| Formula | Case | Method | Remark | Result |
|---|---|---|---|---|
| amorphous InGaZnO4 of low density (5.53 g/cm³) | Ga atom (bonded to 5 O at 1.88 to 2.00 Å), defect-free, quenched sample 4 | LAK on r2SCAN geometries | such values missed their lab check; a learned potential made the glass; the sign means little, as η is near 1 | ⁷¹Ga quadrupolar coupling constant C_Q 6.2 MHz |
| α-cristobalite SiO2(101) with 4.9 Q³ silanols/nm² | Si atom (in C2H6Si; bonded to 2 C, and to O of the surface) of the adsorbed product of the step O-SiMe2(NMe2)* + H → O-SiMe2* + HNMe2 (earlier: SiMe2(NMe2)2 binds at O-H and loses NMe2 as HNMe2), coverage 0.61 per nm² | HSE06 ΔSCF on r2SCAN+rVV10 geometries | its lab check passed, but had no case like this; the product may have lower forms | BE(Si 2p3/2) relative to E_vac of the surface prior to adsorption (single-line experimental calibration) 107.03 eV; Si 2p3/2 core-level shift with respect to the substrate line -1.66 eV |
| β-Si3N4(0001) with 6.0 OH and 6.0 NH per nm² | MoO2Cl2 adsorbed on a full inhibitor layer of (dimethylamino)trimethylsilane (bound by SiMe3(NMe2) + H* → SiC3H9* + C2H7N; 2.0 per nm²), 1.50 nm² cell, gas at 10 Pa | transition-state theory on r2SCAN+rVV10 | not checked against measurements; the slab has a lower form; with estimated vibrations | log10 of the fractional coverage of physisorbed or chemisorbed intact molecules in equilibrium with the gas at 400 °C, not counting reactions -10.3 |
| Mo(Pd) Σ3 (111)/[1-10] symmetric tilt grain boundary, bcc Mo host with Pd at the boundary | one solute atom per 0.69 nm² | RPBE | only its sign in r2SCAN was checked against measurements | Rice-Wang ΔW_sep per solute, most favorable free-surface site on either side of the fracture (< 0 embrittling) -0.51 eV |